Calculations on Ru at the Σ = 5 (310)[001] symmetric tilt grain boundary in bcc W (substitutional at W site, 6.3 solute atoms/nm²) with r²SCAN (remark: the solute changed the boundary's structure) yield a closest Ru-W approach of 2.48 Å, a shortest ruthenium-ruthenium distance of 3.17 Å, a Bader-analysis charge state of the ruthenium solute (negative = electrons gained) of -0.71 e and a GB expansion along the plane normal, referenced to the clean GB of -0.11 Å.